Computed values

Calculations on Ba1 Hf1 O6 Sc2 (space group R32, rhombohedral) with DFT-PBE yield an enthalpy of formation of -3.2 eV per atom.